formula, symmetry, case, method, remark, result
amorphous indium-zinc oxide (1:1 In:Zn), -, "In atom (bonded to 6 O at 2.11 to 2.28 Å), quenched, defect-free, sample ID 3", LAK on r²SCAN geometries, "such values missed their lab check, which had only other elements; a learned potential made the glass", ¹¹⁵In C_Q 152 MHz
cubic Ge, "Fd-3m, #227", "Al_Ge at the ESF on the (111) plane, charge 0, carrier retained (heavily doped case), bulk site taken as zero", PBEsol on rescaled r²SCAN geometries (VASP), not checked against measurements, segregation energy in a cubic-stacked layer 1.2 Å from the fault centre -0.022 eV; site energy at 2.0 Å from the fault center (hexagonal stacking) -0.016 eV
C2H2(ad) → CHC(ad) + H(ad) on Al/Ni-terminated NiAl(110) precovered with 12.8 × 10¹⁴ Al atoms/cm², -, cell cross-section 0.94 nm^2, harmonic transition-state theory on rev-vdW-DF2, "this method missed its lab check on clean surfaces' barriers; the barrier may be too high, as the path starts above the reactants' lowest state", log₁₀ of the forward rate constant k_f (s⁻¹) at 200 °C -0.8; log₁₀ of the forward rate constant k_f (s⁻¹) at 300 °C 1.6; log₁₀ of the forward rate constant k_f (s⁻¹) at 400 °C 3.4; log10 of the probability of reaction per surface impingement from the gas at 300 °C 0.0
"In-Ga-Zn oxide (amorphous, 3:1:2 metal atomic ratio)", -, "O atom (bonded to 2 In and 2 Zn; 3.29 Å from the defect) at interstitial H (charge -1; as a hydroxyl; nearest metals Zn at 2.4 Å, Zn at 2.4 Å, Zn at 2.5 Å, In at 2.8 Å and In at 2.9 Å)", LAK on r²SCAN geometries, "such values missed their lab check; a learned potential made the glass; metals trap two of the electrons, and in HSE06 such forms are almost never as stable as charge +1", nuclear quadrupole coupling constant C_Q of ¹⁷O -1.01 MHz
cuprite (Cu2O), -, interstitial Fe, HSE06, a lower state may be missing; the guest may have taken a host atom's site; this method missed its lab check on levels, zero-phonon transition energy for electron capture by the q = +2 defect 1.50 eV; Franck–Condon shift for electron capture at charge +2 0.18 eV; average vibrational quantum for electron capture by a centre of charge +2 38 meV; configuration-coordinate crossing-point barrier for electron capture by the +2 charge state 2.40 eV; emission peak energy for radiative electron capture in charge state +2 1.32 eV; photoluminescence linewidth at 300 K for recombination of a conduction-band electron with the defect in charge state +2 0.25 eV
atomic C adsorbed on Ru(0001) precovered with 9.8 CO per nm², -, 1.02 nm² cell, optB88-vdW//rev-vdW-DF2, the same calculation in rev-vdW-DF2 missed its lab check on clean surfaces, formation energy ΔE_f with respect to gaseous CH4 and H2 1.71 eV; change in E_ads with respect to the pristine surface (positive = less strongly bound) 0.56 eV
two-atom system of uncharged Cl and Br in free space, -, "lowest state found, impact parameter b = 0, vs. E_cm", scalar-relativistic CCSD(T), not checked against measurements, minimum approach distance at an energy of 1000 eV 0.526 Å
gas-phase ion-pair formation e⁻ + SH(NEtMe) → S(NEtMe)⁺ + H⁻ + e⁻, -, -, B2GP-PLYP-D3(BJ)//ωB97X-D3(BJ), not checked against measurements, 0 K thermochemical limit for the reaction 9.83 eV
γ-InSe, R3m, interstitial Zn, r²SCAN+rVV10 with HSE06 band edges, a lower state may be missing; a charge may not be stable, ZPL for capture of a valence-band hole (initial charge state +1) 0.85 eV; structural relaxation energy after a defect of charge +1 captures a hole 0.50 eV
bare Ir(111), -, "C atom (in CH3; bonded to 3 H, and to Ir of the surface) of the adsorbed product of the step Pt(MeCp)Me3 → Pt(MeCp)Me2* + Me*, coverage 0.98 per nm²", r²SCAN+rVV10, the product may have lower forms, C–H bond length 1.09 Å; bond length between adsorbate C and surface Ir 2.11 Å; height above the topmost non-hydrogen atom of the adsorbate-free surface 2.2 Å
hydroxylated wurtzite ZnO(0001) surface at a bridging OH coverage of 5.6 nm⁻², -, "band of the antisymmetric C-H stretch of CH3 bonded to Si (6 modes per cell) at the reacting site after the step O-H* + SiMe3(NMe2) → O-SiMe3* + HNMe2, supercell cross-section 1.1 nm²", rev-vdW-DF2, the slab has an unscreened polarization field; the product may have lower forms, mean length of the bonds involved in the stretch 1.104 Å
am-InGaZnO4, -, "O atom (bonded to 1 In and 2 Ga; 3.26 Å from the defect) at interstitial H (charge +1; as a hydroxyl; nearest metals Ga at 2.5 Å, In at 2.6 Å, In at 2.8 Å, Zn at 2.8 Å and Ga at 2.8 Å)", r²SCAN, "not checked against measurements; a learned potential made the glass; without the cell's charged background, about 0.2 eV higher per unit of positive charge; with the core hole its sign may differ", initial-state O 1s core-level binding energy shift relative to the O average in the defect-free film 0.21 eV; change in the atom's initial-state O 1s binding energy on introducing the defect 0.02 eV
HfO2 film on the GaN(0001) substrate, -, mean line of the regular O atoms inside the amorphous HfO2 in a stack, HSE06 ΔSCF, one small model of the interface, "O 1s CEBE relative to E_v of GaN, calibrated using a single measured line 528.29 eV"
"Mg and Ta co-doped wurtzite AlN (4.17% and 2.08% of cation sites, respectively)", -, "unstressed, disorder represented by a single Al45Mg2TaN48 quasirandom cell", r²SCAN+rVV10, -, "crystallographic density 3.478 g/cc; effective polar phonon frequency perpendicular to c 666 cm⁻¹; ω_eff,∥ of the polar phonons (∥ c) 603 cm⁻¹"
bare TiN(100), -, "reaction [C4H10O3Si]H* + Ru(EtCp)2 → [C4H10O3Si]Ru(EtCp)* + EtCpH (Ru(EtCp)2 = bis(ethylcyclopentadienyl)ruthenium) at a full inhibitor layer of butyltrihydroxysilane (bound by Si(nBu)(OH)3 → SiC4H11O3* + ½ H2; 5.6 per nm²), 1.78 nm² cell, gas at 10 Pa", transition-state theory on rev-vdW-DF2//r²SCAN+rVV10, "not checked against measurements; from a constrained structure, not a true saddle; its electronic state is in doubt; the final products' energy is unknown; with estimated vibrations", "log10 of the net rate per site in s⁻¹ at 150 °C, ignoring competing reactions -101.0; log10 of the net rate per site in s⁻¹ at 250 °C, ignoring competing reactions -81.9; log10 of the net rate per site in s⁻¹ at 350 °C, ignoring competing reactions -68.9"
gaseous WHCl5, -, name: pentachlorohydridotungsten, ωB97M-V//ωB97X-D3(BJ), -, ΔE for cation relaxation from the neutral equilibrium structure to a rearranged structure -3.21 eV; anion energy change on optimisation from the neutral molecule's geometry -0.34 eV
nickel adatom layer on the silicon-terminated NiSi2(111) surface, -, cell cross-section 1.15 nm^2, r²SCAN+rVV10//rev-vdW-DF2, not checked against measurements; the surface itself rearranges, "adlayer formation energy per adsorbate at 13.0/nm², with bulk Ni as the reference state -0.20 eV; adlayer formation energy per adsorbate at 15.6/nm², with bulk Ni as the reference state -0.22 eV; adlayer formation energy per adsorbate at 16.5/nm², with bulk Ni as the reference state -0.17 eV"
baddeleyite-type HfO2, -, "H-H pair (H_i–H_i), spin-1/2 center with charge -1 and approximate inversion symmetry (C_i)", HSE06, this charge is never the stable one, combined contribution of all hydrogen atoms to the net spin magnetisation 0.42 electrons; combined contribution of all hafnium atoms to the net spin magnetisation 0.37 electrons; combined contribution of all oxygen atoms to the net spin magnetisation 0.20 electrons
α-cristobalite SiO2(101) with 4.9 single silanols per nm², -, "etch step (*O)3HfF + HCl(g) → (*O)2HfClF···*OH (HCl adding across the Hf-O back bond; Hf in place of the reacting Si atom), 1.63 nm² cell", r²SCAN+rVV10, charges from the smooth valence density, "Σq_Bader (gas-derived atoms, TS) -0.02 e; net Bader charge on the atoms originating from the gas, with the products adsorbed 0.01 e"
gas-phase reaction AlH3 → AlH + H2, -, -, ωB97M(2)//PBE0-D3(BJ), not checked against measurements, ΔH(298 K) of reaction 122.6 kJ mol⁻¹
tetragonal CaAl4, "I4/mmm, #139", Ca-site vacancy, r²SCAN + defect scattering theory, not checked against measurements, "orientationally averaged specific residual resistivity (dilute limit) 5.69 μΩ cm per at.%; dilute-limit defect resistivity per at.% for current along a 3.12 μΩ cm per at.%; out-of-plane (c-axis) residual resistivity per at.%, dilute limit 10.8 μΩ cm per at.%"
"Si(CH3)(OH)2–OSiH3 + HF·H3O⁺ (aqueous Si–O cleavage, low-k OSG cluster model)", -, "1 M pre-complexed etchant, +3 explicit H2O, associative route", r²SCAN-D4/SMD//B3LYP-D4, this method missed its lab check, Δ‡G at 25 °C (greatest increase from the reactants or any preceding local minimum) 60.7 kJ mol⁻¹; log10(k_Eyring/s⁻¹) per bond at 25 °C with 1 mol/L pre-associated etchant 2.2
the gas-phase dissociative ionization e⁻ + RuCpEt → RuEt⁺ (rearranged) + Cp + 2 e⁻, -, -, PBE0-D3(BJ)//ωB97X-D3(BJ), not checked against measurements, 0 K thermochemical limit for the reaction 10.77 eV
cubic Y2O3, -, substitutional Si impurity at the O site, r²SCAN, this charge state isn't settled, "shortest Si–O bond length, q = +3 1.69 Å; distance of the Si atom from the lattice site, charge +3 2.43 Å; shortest Si–O bond length, q = 0 1.82 Å; distance of the Si atom from the lattice site, charge 0 1.44 Å; shortest Si–Y bond length, q = -2 2.53 Å; distance of the Si atom from the lattice site, charge -2 0.84 Å"
cleavage of the Si–O bond by aqueous HF2⁻ in the Si(OSiH3)3-OSiH3 cluster model of SiO2, -, "extra explicit waters: 3, etchant: 1 M, mechanism: associative", r²SCAN-D4/SMD//B3LYP-D4, this method missed its lab check, Δ‡G at 25 °C (greatest increase from the reactants or any preceding local minimum) 55.4 kJ mol⁻¹; log10 of the per-bond transition state theory rate in s⁻¹ at 25 °C in 1 M etchant 3.1
an O vacancy in amorphous In-Ga oxide (In:Ga = 3:1), -, "180-atom sample no. 2, Fermi level at the conduction band minimum, against ½O2", HSE06, a learned potential made the glass; not checked against measurements, "formation plus migration energy for long-range diffusion, from the lowest-energy site, charge state +2 3.00 eV"
dissociation of adsorbed MoBr into adsorbed Mo and Br on Si-terminated Mo3Si(110), -, -, harmonic transition-state theory on RPBE//rev-vdW-DF2, -, "log₁₀ of the forward rate constant k_f (s⁻¹) at 200 °C 1.5; log₁₀ of the forward rate constant k_f (s⁻¹) at 300 °C 3.4; log₁₀ of the forward rate constant k_f (s⁻¹) at 400 °C 4.8; log10 k_b (s⁻¹ per site, unit coverages) at 300 °C 12.1"
"Si(110), with one H on each top Si atom", -, "reaction Si-H* + SiCl4 → Si-SiCl3* + HCl, 1.25 nm² cell", r²SCAN+rVV10, -, length of the new Si-Si bond in the product 2.36 Å
B- and P-doped silica glass with B:P:Si = 3:2:14 (simulated as Si28B6P4O75), -, "reaction B-O + H2O → B-OH + H-O of one molecule with one B-O bond, for one 1.37 Å B–O bond chosen for a low-energy transition state, attacked B bonded to 3 O, leaving O bonded to 1 B and 1 Si with a bond angle of 123°", r²SCAN+rVV10, the glass is a bond-switching model, change in zero-point energy on forming the prereaction complex from the gas-phase molecule and the empty glass 0.12 eV; ΔE_ZPE at the TS (vs. free gas + empty glass) 0.00 eV
gas-phase dissociation HfCpCl3 → HfCpCl2 + Cl, -, -, B2GP-PLYP-D3(BJ)//ωB97X-D3(BJ), not checked against measurements, bond dissociation energy D_0 5.10 eV
Σ9 (114)[1-10] symmetric tilt grain boundary in rock-salt HfN, -, -, r²SCAN, not checked against measurements; the cut leaves faces that lie above the crystal's plain ones, work of separation (W_sep) 2.92 J/m2
SiHCl2(a) → SiHCl(a) + Cl(a) on the Rh(211) facet, -, -, rev-vdW-DF2, this method missed its lab check, E_a from the adsorbed reactant 0.01 eV